## initially unpassivated molybdenum (110) surface with fluorine adsorbed to an areal density of 4.8 atoms/nm², reaction 1/2 F2(g) → F(surface), 0.84 nm² surface cell
rev-vdW-DF2//r²SCAN+rVV10 results
remark: r2SCAN+rVV10 missed its lab check
integral reaction energy at this coverage, averaged from zero coverage: -4.07 eV
average ΔE of reaction over the coverage range from 3.6 per nm² to the present coverage: -4.03 eV

## amorphous In-Ga-Zn-O (In:Ga:Zn = 2:1:2), Zn atom (neighbours O at 1.92, 1.94, 2.01 and 2.04 Å; H at 1.75 Å; nearest metal Ga at 2.91 Å; 1.75 Å from the defect) at interstitial H (charge 0; as H on metal; nearest metals Zn at 1.7 Å, Zn at 1.8 Å, In at 2.9 Å, In at 3.3 Å and In at 3.5 Å)
HSE06 on r²SCAN geometries results
remark: a learned potential made the glass; the structure isn't a minimum in HSE06; the isotropic part lacks core polarization; this form is never the stable one in HSE06
isotropic part of the ⁶⁷Zn hyperfine interaction: -58.2 MHz
⁶⁷Zn hyperfine principal value (smallest in magnitude): -40.6 MHz
principal ⁶⁷Zn HFCC (middle in magnitude): -56.8 MHz
zinc-67 principal hyperfine parameter A of largest magnitude: -77.1 MHz

## F interstitial in amorphous InGaZnO4 (cooling rate 3 K/ps), fluoride site in the -1 state, F–cation distances 2.07 Å (Ga) and 2.12 Å (In), EF at the CB edge, ref. ½F2
HSE results
remark: a learned potential made the glass; not checked against measurements; one site in one model
E_f (q = -1): -3.08 eV

## bare W(100), one impact of a neutral 8 eV He atom, incident along the normal, on a line that passes 1.87 Å from W at the top and 1.94 Å from W at the top, slab at 0 K, depths below the host's highest atom, negative above it
r²SCAN molecular dynamics results
remark: one trajectory, not a mean
increase in potential energy at t = 22.8 fs: 6.57 eV
increase in potential energy at t = 27.9 fs: 3.04 eV
increase in potential energy at t = 32.1 fs: 1.46 eV
increase in potential energy at t = 35.8 fs: 0.72 eV
increase in potential energy at t = 42.8 fs: 0.32 eV
increase in potential energy at t = 46.3 fs: 0.31 eV

## Ca-Zr co-doped wurtzite Al0.75Sc0.25N with 2.08% Ca and 2.08% Zr on the cation sites, zero pressure, one Al34Sc12ZrCaN48 SQS, single-domain state
r²SCAN+rVV10 results
remark: not checked against measurements
piezoelectric tensor component e33: 2.22 C m⁻²
piezoelectric tensor component e31: -0.70 C m⁻²
piezoelectric tensor component e15: -0.30 C m⁻²
thin-film piezoelectric stress constant e31,f (clamped): -1.88 C m⁻²

## alpha-quartz SiO2 [P3221], Ga on Si's site next to interstitial H, net spin 1 μB at charge +1 and 0 μB at charge 0
r²SCAN + one-dimensional multiphonon theory with HSE06 coupling results
remark: one charge would lose its carrier to a band; depends on the cell's size; such values missed their lab check badly, and real capture can be far faster
hole-capture cross section of the 0 charge state at 300 K, direct multiphonon process: 1.1e-18 cm²

## the reaction CCCC* → CCC* + C* on Rh(111)
rev-vdW-DF2 results
remark: this method missed its lab check
energy barrier for the surface reaction from the adsorbed initial state: 1.21 eV

## Si(100)-(2×1) passivated with one Cl per dimer atom (two per dimer), etch step (*Si)SiCl3 + Cl(g) → *Si• + SiCl4(g) (Cl• breaking the last Si-Si back bond; once the site has reacted with 2 Cl2; Ge in place of one of the site's Si neighbours), 1.18 nm² surface cell
transition-state theory on HSE06-D3(BJ)//r²SCAN+rVV10 with a CCSD(T) cluster correction results
remark: this method missed its lab check on barriers; a lower path may exist; includes the strain of a crowded layer; semilocal DFT tends to lower or remove radicals' barriers; without the halogen atom's spin-orbit coupling
log10 of the rate of passing over the activation barrier in s⁻¹ per available site, gas reactant at 1 Torr, 25 °C: -4.4
log10 of the rate of passing over the activation barrier in s⁻¹ per available site, gas reactant at 1 Torr, 250 °C: -0.6
log10 of the rate of passing over the activation barrier in s⁻¹ per available site, gas reactant at 1 Torr, 600 °C: 1.5